According to HSE06, PbS (Amm2, #38) ((001) plane strained biaxially by +0.5%) has a longest center-to-vertex distance in the Pb coordination polyhedron of 3.234 Å and an ε$_{zz}$ (z normal to the (001) plane) of -0.320 %. At the r2SCAN level, PbO$_2$ (Pnma, #62) shows a longest center-to-vertex distance in the Pb coordination polyhedron of 2.315 Å.